DFT results

| crystal | space group | system | method | remark | result |
|---|---|---|---|---|---|
| TaTiSi2 | Pmc21 | (010) surface, 10.0 Å film | PBE | - | density of states at the Fermi level 0.501 states/eV per atom |
| iron oxide FeO | P4_2/mmc | (101)-oriented surface, 9.9 Å thick film | PBEsol | not the ground state | density of states at the Fermi level 0.667 states/eV per atom; spin polarization near the Fermi level -92.08 %; largest local spin magnetic moment μ_spin 3.243 μ_B |
| nickel silicide NiSi | Pmmn | - | r²SCAN | - | density of states at the Fermi level 0.251 states/eV per atom; ⟨vF⟩ 6.035 10⁵ m/s |
| Mg-Pb compound MgPb | R-3m | (10-10)-oriented surface, 9.3 Å thick film | PBE | doubtful | density of states at the Fermi level 0.390 states/eV per atom |